formula; symmetry; system; theory; remark; CBM effective mass [m₀]; measured
trigonal selenium; P3221; -1.5% [11-20] uniaxial strain; PBE+D3(BJ); -; 0.09; -
tetragonal ordered Ge2.5Si0.5N4; I-4; -; PBEsol; -; 0.25; -
tetragonal BaAl2ZrO6; P4/mmm; with the lattice vectors of BaAl2TiO6; PBE; -; 0.62; -
Ba3SnTi2O9; P4/mmm; -; PBEsol; -; 0.65; -
InCu7O4; C2/m; -; revPBE; -; 0.22; -
rhombohedral ordered Ga0.75Al0.25N; R-3m; -; r2SCAN+D3(BJ); -; 0.27; -
tetragonal Ga4Al3As6Sb; I-4m2; -; r2SCAN; -; 0.10; -
Ag5PS4Cl2; Amm2; +3% uniaxial strain along [001]; PBE+D3; -; 0.24; -
cubic ordered Mg0.75Cd0.25S; P-43m; (111) plane strained biaxially by -3%; LDA; -; 0.23; -
cubic potassium iodoplatinate; -; -; TPSS; -; 0.37; -
WMoSe2Te2; P3m1; at 1.5 GPa; PBE+D3(BJ); -; 0.43; -
Zn2SSe; Cm; -; PBEsol; -; 0.13; -
rhombohedral cesium manganese trichloride; R-3m; -; PBEsol; not the ground state; 1.43; -
ordered ZrSe1.5S0.5; -; 2D sheet, biaxially strained in plane by +3%; PBE; -; 0.46; -
tetragonal cadmium aluminate; I-4; under 4 GPa pressure; PBEsol; -; 0.36; -
monoclinic SiGe2N4; P21/m; (010)-plane biaxial strain: +3%, cell clamped out of plane; LDA; -; 0.33; -
monoclinic ordered Mg0.5Zn0.5Cl2; P2/m; -; PBE+D3(BJ); -; 0.44; -
orthorhombic Ba2ZrTiO6; Pmm2; +1.5% [001] uniaxial strain; WC; -; 0.68; -
cubic caesium antimonide; Fm-3m; -1.2% [110] uniaxial strain; RPBE; -; 0.21; -
rhombohedral ordered KCl0.5Br0.5; R-3m; (0001) plane strained biaxially by +0.5%; r2SCAN+D3(BJ); -; 0.41; -
19H-silicon carbide; -; (0001) plane strained biaxially by +2.4%; GFN1-xTB (tight binding); -; 0.64; unstrained SiC (alpha, wurtzite, P63mc): electron mass 0.6 m_e (300 K)
AlNbO4; P21/c; at 3 GPa; PW91; doubtful; 1.16; -
hexagonal ordered MoSe0.5Te1.5; P-6m2; (0001) plane strained biaxially by -2%; LDA; doubtful: the gap is so narrow that the bands may be inverted; 0.59; -
LaScSi2O7; C2; on the lattice of LaLuSi2O7; vdW-DF-cx; -; 2.34; -